formula; space group; functional; result
thallium lead zirconium selenide Tl2Pb3ZrSe6; C2/m; r2SCAN+rVV10; volume per atom 29 Å3/atom
C20H14N2; P-1; r2SCAN+rVV10; electron effective mass 6.20 m_0
C12H10Cl2HgN2; P-1; HSE; "calculated min. direct gap 2.93 eV; calculated E_g^SOC 2.91 eV; calculated SOC-corrected minimum direct gap 2.93 eV"
tungsten beryllium boride W4BeB3; Pmm2; r²SCAN; "plasma frequency 6.09 eV; root-mean-square Fermi velocity 6.45 ×10⁵ m/s; interconnect figure of merit ρλ 9.52 ×10⁻¹⁶ Ω m²; minimum plasma frequency 5.40 eV; ħω_p (max) 6.80 eV; product of resistivity and electron mean free path along the most favourable axis 7.35 ×10⁻¹⁶ Ω m²"
erbium nickel germanide ErNiGe2; Cmcm; r²SCAN; "imaginary part of the dielectric constant due to interband transitions at 0.5 eV 46; imaginary part of the dielectric constant due to interband transitions at 0.75 eV 35; imaginary part of the dielectric constant due to interband transitions at 1 eV 24; imaginary part of the dielectric constant due to interband transitions at 1.25 eV 21; imaginary part of the dielectric constant due to interband transitions at 1.5 eV 18; imaginary part of the dielectric constant due to interband transitions at 2 eV 16"
Pd-Au-Zn compound PdAu3Zn2; C2/m; r²SCAN; "unscreened Drude plasma energy 6.73 eV; smallest eigenvalue of the unscreened plasma frequency tensor 6.50 eV; Q_LSP (−ε′/ε″) at 633 nm 1.2; solar absorptivity of the opaque material 25 %; luminous transmittance of a 10 nm thick film 36 %; width of the hyperbolic frequency range 0.00 eV"
SrCo3P2; C2/m; r²SCAN; "principal EFG component V_zz at the Sr site -4.10 ×10²¹ V/m²; Sr quadrupolar asymmetry parameter η_Q 0.01; Sr NQCC (absolute value) 30.2 MHz; frequency of the uppermost Sr NQR line 5.03 MHz"
KNbOBr4; C2; r2SCAN+rVV10; "average partial charge on potassium by Bader partitioning 0.84 e; average partial charge on niobium by Bader partitioning 2.43 e; average partial charge on oxygen by Bader partitioning -1.05 e; average partial charge on bromine by Bader partitioning -0.56 e"